r²SCAN+rVV10 predicts that a single Ti adatom on monolayer h-BN under 3% of biaxial tension has a shortest distance to an N atom at the most stable adsorption site of 2.48 Å, a Δz from the clean surface's topmost atom, at the most stable binding site of 1.99 Å, a net atomic charge from Bader analysis at the most stable site of 0.43 e and a magnitude of the Hirshfeld atomic spin population N↑ − N↓ of the adatom at the minimum-energy site of 3.17 Bohr magnetons.

r²SCAN+rVV10 gives an individual Nb atom on an uncovered ZrN(100) substrate (remark: the program warned about an electronic state) a shortest distance to an N atom at the most stable adsorption site of 1.97 Å, a Δz from the clean surface's topmost atom, at the most stable binding site of 1.82 Å, a net atomic charge from Bader analysis at the most stable site of -0.21 e and a magnitude of the Hirshfeld atomic spin population N↑ − N↓ of the adatom at the minimum-energy site of 0.00 Bohr magnetons.